Formula, Symmetry, Functional, Result
monoclinic Li4PbNiO6, No. 5, r2SCAN+U, field gradient Vzz (Pb) 14.2 ×10²¹ V/m²; field gradient's asymmetry (Pb) 0.02; field gradient Vzz (Ni) -0.37 ×10²¹ V/m²; field gradient's asymmetry (Ni) 0.61; quadrupole coupling size (Ni) 1.44 MHz; highest NQR line (Ni) 0.765 MHz
monoclinic BaSrRhO3, No. 12, DFT (r2SCAN), field gradient Vzz (Ba) -7.44 ×10²¹ V/m²; field gradient's asymmetry (Ba) 0.03; quadrupole coupling size (Ba) 42.5 MHz; highest NQR line (Ba) 21.2 MHz; field gradient Vzz (Sr) 1.31 ×10²¹ V/m²; field gradient's asymmetry (Sr) 0.74
tetragonal Sr2TiTaO6, No. 123, r2SCAN+U, field gradient Vzz (Sr) 0.62 ×10²¹ V/m²; field gradient's asymmetry (Sr) 0.00; quadrupole coupling size (Sr) 4.55 MHz; highest NQR line (Sr) 0.758 MHz; field gradient Vzz (Ti) 0.35 ×10²¹ V/m²; field gradient's asymmetry (Ti) 0.00
orthorhombic YNiIn2, No. 63, DFT (r2SCAN), field gradient Vzz (Y) -4.96 ×10²¹ V/m²; field gradient's asymmetry (Y) 0.95; field gradient Vzz (Ni) 2.86 ×10²¹ V/m²; field gradient's asymmetry (Ni) 0.60; quadrupole coupling size (Ni) 11.2 MHz; highest NQR line (Ni) 5.93 MHz
NaCd2AlO4, I-42m, DFT (r2SCAN), field gradient Vzz (Na) 1.76 ×10²¹ V/m²; field gradient's asymmetry (Na) 0.00; quadrupole coupling size (Na) 4.43 MHz; highest NQR line (Na) 2.21 MHz; field gradient Vzz (Cd) 3.51 ×10²¹ V/m²; field gradient's asymmetry (Cd) 0.00
Ni5Sb, Cmmm, DFT (r2SCAN), field gradient Vzz (Sb) 1.84 ×10²¹ V/m²; field gradient's asymmetry (Sb) 0.06; quadrupole coupling size (Sb) 24.1 MHz; highest NQR line (Sb) 7.23 MHz
tetragonal SrCu4P3, No. 123, DFT (r2SCAN), field gradient Vzz (Sr) 0.13 ×10²¹ V/m²; field gradient's asymmetry (Sr) 0.00; quadrupole coupling size (Sr) 0.937 MHz; highest NQR line (Sr) 0.156 MHz; field gradient Vzz (Cu) 0.78 ×10²¹ V/m²; field gradient's asymmetry (Cu) 0.44
HfCo2Ga3, P6/mmm, DFT (r2SCAN), field gradient Vzz (Hf) 26.1 ×10²¹ V/m²; field gradient's asymmetry (Hf) 0.05; quadrupole coupling size (Hf) 2131 MHz; highest NQR line (Hf) 456 MHz; field gradient Vzz (Co) 3.01 ×10²¹ V/m²; field gradient's asymmetry (Co) 0.12
orthorhombic Ca3Cu2Si3, No. 63, DFT (r2SCAN), field gradient Vzz (Cu) 7.34 ×10²¹ V/m²; field gradient's asymmetry (Cu) 0.31; quadrupole coupling size (Cu) 39.0 MHz; highest NQR line (Cu) 19.8 MHz
orthorhombic ScHfSi4, No. 38, DFT (r2SCAN), field gradient Vzz (Sc) -0.50 ×10²¹ V/m²; field gradient's asymmetry (Sc) 0.42; quadrupole coupling size (Sc) 2.64 MHz; highest NQR line (Sc) 0.556 MHz; field gradient Vzz (Hf) 2.78 ×10²¹ V/m²; field gradient's asymmetry (Hf) 0.12
Na2PO2N, Cmc21, DFT (r2SCAN), field gradient Vzz (O) 8.70 ×10²¹ V/m²; field gradient's asymmetry (O) 0.09; quadrupole coupling size (O) 5.39 MHz; highest NQR line (O) 1.61 MHz; field gradient Vzz (N) 6.00 ×10²¹ V/m²; field gradient's asymmetry (N) 0.38
monoclinic Na3FeF6, -, r2SCAN+U, field gradient Vzz (Fe) 0.78 ×10²¹ V/m²; field gradient's asymmetry (Fe) 0.90
tetragonal LaRhIrSi2, No. 119, DFT (r2SCAN), field gradient Vzz (Si) 1.91 ×10²¹ V/m²; field gradient's asymmetry (Si) 0.29
trigonal RbTlMo2O8, No. 164, DFT (r2SCAN), field gradient Vzz (Mo) 1.25 ×10²¹ V/m²; field gradient's asymmetry (Mo) 0.00; quadrupole coupling size (Mo) 0.664 MHz; highest NQR line (Mo) 0.199 MHz
monoclinic C14H18Cl2N2S2, No. 14, r2SCAN+rVV10, field gradient Vzz (N) 2.27 ×10²¹ V/m²; field gradient's asymmetry (N) 0.44; quadrupole coupling size (N) 1.12 MHz; highest NQR line (N) 0.967 MHz; field gradient Vzz (S) -26.8 ×10²¹ V/m²; field gradient's asymmetry (S) 0.62
monoclinic RbCdSnBr5, No. 15, r2SCAN+rVV10, field gradient Vzz (Sn) -8.70 ×10²¹ V/m²; field gradient's asymmetry (Sn) 0.08
Lu5Si3, P63/mcm, DFT (r2SCAN), field gradient Vzz (Si) 2.91 ×10²¹ V/m²; field gradient's asymmetry (Si) 0.15
triclinic C6H24Cl6N3Sb, No. 2, r2SCAN+rVV10, field gradient Vzz (Sb) -17.0 ×10²¹ V/m²; field gradient's asymmetry (Sb) 0.24; quadrupole coupling size (Sb) 223 MHz; highest NQR line (Sb) 66.1 MHz
TbCo3B2, P6/mmm, DFT (r2SCAN), field gradient Vzz (Co) 3.86 ×10²¹ V/m²; field gradient's asymmetry (Co) 0.85; quadrupole coupling size (Co) 39.2 MHz; highest NQR line (Co) 7.76 MHz; field gradient Vzz (B) -0.20 ×10²¹ V/m²; field gradient's asymmetry (B) 0.14
hexagonal ZrNi6Si4, No. 187, DFT (r2SCAN), field gradient Vzz (Zr) -5.55 ×10²¹ V/m²; field gradient's asymmetry (Zr) 0.00; quadrupole coupling size (Zr) 23.6 MHz; highest NQR line (Zr) 7.09 MHz
Ba6RhPd, C2/m, r2SCAN+rVV10, field gradient Vzz (Rh) -0.37 ×10²¹ V/m²; field gradient's asymmetry (Rh) 0.94; field gradient Vzz (Pd) 1.85 ×10²¹ V/m²; field gradient's asymmetry (Pd) 0.16; quadrupole coupling size (Pd) 29.5 MHz; highest NQR line (Pd) 8.80 MHz
trigonal KCaCrF6, No. 163, r2SCAN+U, field gradient Vzz (K) -0.53 ×10²¹ V/m²; field gradient's asymmetry (K) 0.00; quadrupole coupling size (K) 0.767 MHz; highest NQR line (K) 0.383 MHz; field gradient Vzz (Ca) 3.24 ×10²¹ V/m²; field gradient's asymmetry (Ca) 0.00
tetragonal FeNi4Pt4, No. 139, DFT (r2SCAN), field gradient Vzz (Fe) 3.28 ×10²¹ V/m²; field gradient's asymmetry (Fe) 0.00; field gradient Vzz (Ni) 2.10 ×10²¹ V/m²; field gradient's asymmetry (Ni) 0.85; quadrupole coupling size (Ni) 8.24 MHz; highest NQR line (Ni) 4.59 MHz
trigonal LaMgIr2Ge2, No. 164, DFT (r2SCAN), field gradient Vzz (La) -7.10 ×10²¹ V/m²; field gradient's asymmetry (La) 0.00; quadrupole coupling size (La) 35.4 MHz; highest NQR line (La) 7.58 MHz; field gradient Vzz (Mg) 0.71 ×10²¹ V/m²; field gradient's asymmetry (Mg) 0.00
hexagonal Y3MnInS7, No. 173, DFT (r2SCAN), field gradient Vzz (In) -4.26 ×10²¹ V/m²; field gradient's asymmetry (In) 0.00; quadrupole coupling size (In) 79.5 MHz; highest NQR line (In) 13.3 MHz
trigonal Ba3ScHf2O9, No. 164, DFT (r2SCAN), field gradient Vzz (Sc) -0.10 ×10²¹ V/m²; field gradient's asymmetry (Sc) 0.00; quadrupole coupling size (Sc) 0.539 MHz; highest NQR line (Sc) 0.116 MHz; field gradient Vzz (Hf) 0.03 ×10²¹ V/m²
Sr2MgIr4Sn3, P-4m2, DFT (r2SCAN), field gradient Vzz (Sr) 1.80 ×10²¹ V/m²; field gradient's asymmetry (Sr) 0.55; quadrupole coupling size (Sr) 13.3 MHz; highest NQR line (Sr) 2.16 MHz; field gradient Vzz (Mg) 0.44 ×10²¹ V/m²; field gradient's asymmetry (Mg) 0.00
orthorhombic Be(NH3)4Cl2, No. 33, r2SCAN+rVV10, field gradient Vzz (Be) 0.047 ×10²¹ V/m²; field gradient's asymmetry (Be) 0.69; quadrupole coupling size (Be) 0.061 MHz; highest NQR line (Be) 0.033 MHz
monoclinic Tl3LaY2S6, No. 12, r2SCAN+rVV10, field gradient Vzz (La) 6.30 ×10²¹ V/m²; field gradient's asymmetry (La) 0.22; quadrupole coupling size (La) 31.4 MHz; highest NQR line (La) 6.69 MHz; field gradient Vzz (Y) 1.61 ×10²¹ V/m²; field gradient's asymmetry (Y) 0.19
rhombohedral Sc2Mg2C, No. 166, DFT (r2SCAN), field gradient Vzz (Sc) 1.41 ×10²¹ V/m²; field gradient's asymmetry (Sc) 0.00; quadrupole coupling size (Sc) 7.49 MHz; highest NQR line (Sc) 1.61 MHz; field gradient Vzz (Mg) -0.85 ×10²¹ V/m²; field gradient's asymmetry (Mg) 0.00
orthorhombic FrAuUTe3, No. 63, r2SCAN+rVV10, field gradient Vzz (Fr) 11.9 ×10²¹ V/m²; field gradient's asymmetry (Fr) 0.39
rhombohedral Sc3NbCo8, No. 160, DFT (r2SCAN), field gradient Vzz (Nb) -0.16 ×10²¹ V/m²; field gradient's asymmetry (Nb) 0.00; quadrupole coupling size (Nb) 1.23 MHz; highest NQR line (Nb) 0.205 MHz